DFT results

TiAl$_3$ intermetallic [I4/mmm], (100) cleavage, D022 structure, cut between atomic planes 1.91 Å apart, with Ti and Al outermost on both sides
functional: r2SCAN
remark: r2SCAN probably overstates the clean faces' magnetism
unrelaxed separation energy at an opening displacement of 0.15 Å: 0.092 J m-2
unrelaxed separation energy at an opening displacement of 0.3 Å: 0.327 J m-2
unrelaxed separation energy at an opening displacement of 0.45 Å: 0.650 J m-2
unrelaxed separation energy at an opening displacement of 0.6 Å: 1.021 J m-2
unrelaxed separation energy at an opening displacement of 0.67 Å: 1.200 J m-2
unrelaxed separation energy at an opening displacement of 0.8 Å: 1.531 J m-2

Y [P6$_3$/mmc], (0001) cleavage, cut between atomic planes 2.85 Å apart
functional: r2SCAN
remark: a lower, probably false magnetic state was set aside
unrelaxed separation energy at an opening displacement of 0.15 Å: 0.027 J m-2
unrelaxed separation energy at an opening displacement of 0.3 Å: 0.095 J m-2
unrelaxed separation energy at an opening displacement of 0.45 Å: 0.188 J m-2
unrelaxed separation energy at an opening displacement of 0.6 Å: 0.291 J m-2
unrelaxed separation energy at an opening displacement of 0.8 Å: 0.434 J m-2
unrelaxed separation energy at an opening displacement of 1.05 Å: 0.636 J m-2

Al$_2$O$_3$ (aluminum oxide) [R$\bar{3}$c], cleavage along a (01$\bar{1}$2) plane doped with Sc at Al sites, corundum-type structure, 2.05 Sc per nm² or 1 per 2 primitive cells of the plane, neutral cell, cut between atomic planes 1.35 Å apart, with O outermost on both sides
functional: r2SCAN
unrelaxed separation energy at an opening displacement of 2.2 Å: 4.498 J m-2
energy per unit area to pull the two halves far apart without relaxation: 4.734 J m-2

Cu [Fm$\bar{3}$m], cleavage along a (111) plane doped with S at Cu sites, 6.03 S per nm² or 1 per 3 primitive cells of the plane, neutral cell, cut between atomic planes 2.06 Å apart
functional: r2SCAN
energy per unit area to pull the two halves far apart without relaxation: 1.745 J m-2

InAs [F-43m], cleavage on the (111) plane, cut between atomic planes 2.65 Å apart, with In outermost on one side and As on the other
functional: r2SCAN
unrelaxed separation energy at an opening displacement of 1.4 Å: 1.486 J m-2
unrelaxed separation energy at an opening displacement of 1.9 Å: 1.837 J m-2
unrelaxed separation energy at an opening displacement of 2.6 Å: 2.056 J m-2
unrelaxed separation energy at an opening displacement of 3.6 Å: 2.148 J m-2

Rh [Fm-3m], cleavage through a sheet of Os on Rh sites in the (111) plane, 4.0 Os per nm² or 1 per 4 primitive cells of the plane, neutral cell, cut between atomic planes 2.19 Å apart
functional: r2SCAN
remark: r2SCAN probably overstates the clean faces' magnetism
energy per unit area to pull the two halves far apart without relaxation: 4.904 J m-2

Ir [Fm-3m], cleavage through a sheet of Cd on Ir sites in the (111) plane, 3.91 Cd per nm² or 1 per 4 primitive cells of the plane, neutral cell, cut between atomic planes 2.22 Å apart
functional: r2SCAN
unrelaxed separation energy at an opening displacement of 0.25 Å: 0.492 J m-2
unrelaxed separation energy at an opening displacement of 0.45 Å: 1.208 J m-2
unrelaxed separation energy at an opening displacement of 0.65 Å: 1.932 J m-2
unrelaxed separation energy at an opening displacement of 0.9 Å: 2.703 J m-2
unrelaxed separation energy at an opening displacement of 1.4 Å: 3.709 J m-2
unrelaxed separation energy at an opening displacement of 2.2 Å: 4.364 J m-2

Co [P63/mmc], cleavage through a sheet of La on Co sites in the (0001) plane, 4.78 La per nm² or 1 per 4 primitive cells of the plane, neutral cell, cut between atomic planes 1.98 Å apart
functional: PBEsol
unrelaxed separation energy at an opening displacement of 2.2 Å: 3.407 J m-2
energy per unit area to pull the two halves far apart without relaxation: 3.759 J m-2